First-principles data

Formula & Symmetry & Theory & Remark & Energy of formation [eV per atom] \\
\hline
Al$_{2}$NP & Pmc2$_{1}$, #26 & DFT-r2SCAN & - & -1.01 \\
ZrSnNa$_{2}$S$_{4}$ & P2/m, #10 & SevenNet-l3i5 (machine-learned potential) & - & -1.15 \\
Cd$_{5}$PbTe$_{3}$S$_{3}$ & P1, #1 & PET-OMAD-S (machine-learned potential) & - & -0.45 \\
AgBaO$_{2}$ & Cmcm, #63 & DFT-PBEsol & - & -1.34 \\
ZnTi$_{2}$Ge$_{3}$ & Amm2, #38 & PET-OMAD-S (machine-learned potential) & - & -0.47 \\
CuNiCaSi & P6$_{3}$mc, #186 & PET-OMat-S (machine-learned potential) & - & -0.43 \\
MgBa$_{4}$Te$_{5}$ & I4/mmm, #139 & DFT-PBEsol & - & -1.51 \\
RuNbAs & F$\bar{4}$3m, #216 & RPA@r2SCAN & - & -0.53 \\
AlIn$_{4}$Sb$_{5}$ & Imm2, #44 & r2SCAN+D3(BJ) & - & -0.21 \\
CuCoTi & Cmcm, #63 & DFT-HSE06 & - & -0.08 \\
CoMnLaP$_{2}$ & I$\bar{4}$m2, #119 & WC & doubtful: it includes the strain energy of another functional's geometry & -1.06 \\
AlPdZrMg & F$\bar{4}$3m, #216 & rev-vdW-DF2 & - & -0.49 \\
ZnHgMgS$_{3}$ & Cm, #8 & DFT-PBEsol & - & -0.81 \\
WPtCu & P-6m2 & DFT-HSE06 & - & -0.02 \\
Cr$_{3}$Ge & Pm$\bar{3}$n, #223 & DFT-HSE06 & - & 0.69 \\
AlNb$_{2}$Ti & P4$_{2}$/mmc, #131 & DFT-PBEsol & - & -0.20 \\
Ba2Ni2Pt & P-3m1 & DFT-PBEsol & - & -0.29 \\
antiperovskite Er3InC & - & MACE-MPA-0 (machine-learned potential) & not the ground state & -0.57 \\
KRbTe & P4/nmm, #129 & DFT (LDA) & doubtful: it includes the strain energy of another functional's geometry & -1.08 \\
SnV$_{6}$Ge & Pm$\bar{3}$, #200 & RPA@r2SCAN & - & -0.26 \\
Li2PtO3 & C2/m & DFT-HSE06 & - & -1.42 \\
LaAuO3 & R-3c & MS-PBEl & doubtful: it includes the strain energy of another functional's geometry & -1.58 \\
AlGaCu & P4/nmm, #129 & DFT-HSE06 & doubtful: it includes the strain energy of another functional's geometry & -0.12 \\
Hf$_{3}$MgN & Pm$\bar{3}$m, #221 & SevenNet-0 (machine-learned potential) & - & -0.80 \\